Computed values

magnesium titanate (I4/mcm) | DFT (LDA) | formation enthalpy: -3.29 eV atom⁻¹; vs expt.: MgTiO3 (R-3): formation enthalpy -1573.6 kJ/mol, or -3.2619 eV/atom
titanium iridium oxide TiIr3O8 (C2/m) | DFT-PBEsol | formation enthalpy: -1.41 eV atom⁻¹
BaPb2Zr3O9 (Amm2) | MACE-MPA-0 (machine-learned potential) | formation enthalpy: -2.85 eV atom⁻¹
scandium yttrium aluminum nitride ScYAl2N4 (P-42m) | DFT-PBEsol | formation enthalpy: -1.40 eV atom⁻¹
intermetallic Nb6HgSn (Pm-3) | revPBE (remark: doubtful: it includes the strain energy of another functional's geometry) | formation enthalpy: -0.02 eV atom⁻¹
cadmium chromium manganese oxide Cd2CrMnO5 (Ima2) | PBE+U | formation enthalpy: -1.64 eV atom⁻¹
Pb3Si2C3 (P3m1) | DFT-PBEsol | formation enthalpy: 0.95 eV atom⁻¹
LiLaTa2O6 (P4/mmm) | SevenNet-l3i5 (machine-learned potential) | formation enthalpy: -2.71 eV atom⁻¹
Sr2SnPbO6 (Pmm2) | DFT-r2SCAN (remark: doubtful: it includes the strain energy of another functional's geometry) | formation enthalpy: -2.15 eV atom⁻¹
B20 ruthenium monosilicide | SevenNet-0 (machine-learned potential) | formation enthalpy: -0.68 eV atom⁻¹; vs expt.: RuSi (phase not stated): formation enthalpy -67 kJ/mol, or -0.347 eV/atom (298 K)
Ga3PAsSb (P3m1) | DFT-PBE | formation enthalpy: -0.26 eV atom⁻¹
magnesium tin arsenide MgSnAs2 (Ima2) | DFT-PBEsol | formation enthalpy: -0.12 eV atom⁻¹
WTeO6 (P4cc) | rSCAN (remark: doubtful: it includes the strain energy of another functional's geometry) | formation enthalpy: -1.63 eV atom⁻¹
SrPbAsI (Pmm2) | PET-OMAD-S+D3(BJ) (machine-learned potential) | formation enthalpy: -0.65 eV atom⁻¹
potassium lanthanum iridium oxide KLaIrO4 (I4mm) | vdW-DF-cx | formation enthalpy: -2.08 eV atom⁻¹
mercury(I) tellurite (Pma2) | DFT-PBE (remark: doubtful: it includes the strain energy of another functional's geometry) | formation enthalpy: -0.53 eV atom⁻¹
monoclinic nickel diphosphide (C2/c) | DFT-PBE | formation enthalpy: -0.39 eV atom⁻¹; vs expt.: formation enthalpy -129.3 kJ/mol (298 K, relative to white phosphorus)
magnesium thallium aluminum iodide Mg2TlAlI8 (Cmmm) | SevenNet-0 (machine-learned potential) | formation enthalpy: -0.88 eV atom⁻¹
intermetallic Ni2Mo (P63/mmc) | DFT-PBE | formation enthalpy: 0.00 eV atom⁻¹
MnSe2O5 (C2/c) | PBE+U | formation enthalpy: -1.49 eV atom⁻¹
NaNbO3 (P4mm) | DFT-PBEsol | formation enthalpy: -2.55 eV atom⁻¹; vs expt.: NaNbO3 (Pbcm): formation enthalpy -1315.9 kJ/mol (298 K)
yttrium scandium aluminum oxide YScAl2O6 (P-3m1) | DFT-PBEsol | formation enthalpy: -3.39 eV atom⁻¹
intermetallic AuCdSn2 (P-3m1) | PET-OMat-S (machine-learned potential) | formation enthalpy: -0.10 eV atom⁻¹
YSc2In2N5 (Cmmm) | DFT-PBE | formation enthalpy: -0.92 eV atom⁻¹
Sn4GeSTe4 (R3m) | DFT-PBE | formation enthalpy: -0.25 eV atom⁻¹
AgAsSe2 (R-3m) | DFT-PBE (remark: doubtful: it includes the strain energy of another functional's geometry) | formation enthalpy: -0.06 eV atom⁻¹; vs expt.: AgAsSe2 (phase not stated): formation enthalpy -54.4 kJ/mol (298 K, EMF)
CuAsSe2 (R3m) | DFT-PBE (remark: doubtful: it includes the strain energy of another functional's geometry) | formation enthalpy: -0.02 eV atom⁻¹; vs expt.: CuAsSe2 (phase not stated): formation enthalpy -73.8 kJ/mol (298 K, EMF)
scandium indium gallium nitride Sc3InGaN5 (R3m) | DFT-PBEsol (remark: doubtful: it includes the strain energy of another functional's geometry) | formation enthalpy: -1.45 eV atom⁻¹
TiPdSi2 (Pmc21) | SevenNet-l3i5 (machine-learned potential) (remark: doubtful: it relaxed to a cell whose proportions differ from the given one's by over 8%) | formation enthalpy: -0.51 eV atom⁻¹
NiPtGeSi (Pmn21) | DFT-r2SCAN | formation enthalpy: -0.48 eV atom⁻¹
SnS2 (Fd-3m) | PBE+D3(BJ) | formation enthalpy: -0.52 eV atom⁻¹; vs expt.: SnS2 (P-3m1): formation enthalpy -154 kJ/mol (298 K)
chromium tantalum niobium carbide CrTaNbC3 (Amm2), magnetic ordering: ferromagnetic | RPBE (remark: doubtful: it includes the strain energy of another functional's geometry) | formation enthalpy: -0.35 eV atom⁻¹